We ran GGA-PBEsol on a (0 1 0)-oriented surface of orthorhombic Ti$_5$NbCo$_6$ (Immm) (9.7 Å slab) and found that its vacuum work function is 4.4 eV.
We ran GGA-PBEsol on neutral $\mathrm{H_{i}}$ in monoclinic LuPb$_2$SbO$_6$ (C2/m) (relative to the pure elements, supercell of 30 atoms) (remark: doubtful: the cell's symmetry or starting geometry may have kept it from a lower structure) and found that its E$_{form}$ is 2.3 eV.